Computed values

zinc-blende SiGe (F-43m), interstitial C, an ordered alloy, charge +1, C2v symmetry, local vibrational mode: the 3rd highest of 4, mostly of atoms other than the defect's C by HSE06 at r2SCAN's lattice => vibrational wavenumber in the harmonic approximation using a cell with 64 sites and a single k point 439 cm^-1
5-cation-layer CeO2(111) slab (fluorite, Fm-3m) in vacuum, F substituted for O at 2 F per O, 1 O replaced per 51 Å² on each face by r2SCAN+rVV10 (remark: not checked against measurements) => eff. coordination no., cation layer 1 from the surface, avg. of both faces 6.8, eff. coordination no., cation layer 2 from the surface, avg. of both faces 8.0, eff. coordination no., cation layer 3 from the surface, avg. of both faces 8.0
one Rh atom on free-standing pristine monolayer 1H-TaS2, at the transition state for passing through by rev-vdW-DF2 => magnitude of z relative to the sheet midplane 0.61 Å, Bader charge on the Rh atom -0.06 e, μ_Rh (Hirshfeld) 0.00 μB, total magnetic moment 0 μB, shortest Rh-S distance 2.33 Å, shortest Rh-Ta distance 2.42 Å
gas-phase reaction MgCp(NiPr2) → MgCp + NiPr2 by a collision-limit estimate on ωB97M(2)//PBE0-D3(BJ) (remark: not checked against measurements) => log10 of the upper limit to the high-pressure-limit rate constant (s⁻¹) at 200 °C -13.7, log10 of the upper limit to the high-pressure-limit rate constant (s⁻¹) at 300 °C -8.0, log10 of the upper limit to the high-pressure-limit rate constant (s⁻¹) at 400 °C -4.0
monoclinic ZrO2 (P21/c) alloyed with Gd and Nb at 3.12% and 3.12% of the metal sites, respectively, unstressed, disorder represented by a single Zr30GdNbO64 quasirandom cell by DFT-PBEsol (remark: not checked against measurements) => shortest pseudocubic lattice parameter 5.133 Å, second-longest pseudocubic lattice parameter 5.217 Å, max(a_pc, b_pc, c_pc) 5.298 Å
monoclinic HfO2 (P21/c), B_i defect, charge +3, C1 symmetry, local vibrational mode: the 2nd highest of 3 by DFT-r2SCAN (remark: the structure may be metastable in r2SCAN) => mode kinetic energy fraction on the defect B 0.79, modal KE fraction (O neighbour, 1.46 Å from defect B) 0.09, modal KE fraction (O neighbour, 1.43 Å from defect B) 0.06
Hf,C-codoped wurtzite Al0.75Sc0.25N with 8.33% of the cation sites occupied by Hf and 8.33% of the anion sites by C, unstressed, disorder represented by a single Al32Sc12Hf4C4N44 quasirandom cell by DFT-PBEsol => ε_⊥^S (static, E ⊥ c) 10.50, ε_zz (static, z ∥ c) at constant strain 16.84
Ge, O_i defect, lowest-energy configuration for each charge state by DD-r2SCAN => lowest eigenvalue of the elastic dipole tensor in charge state 0 (positive for lattice expansion) 2.5 eV, second-largest principal component of the elastic dipole tensor for charge state 0 (positive if the defect expands the lattice) 2.6 eV, largest eigenvalue of the defect force-dipole tensor at charge 0 (positive when the defect expands the lattice) 13.8 eV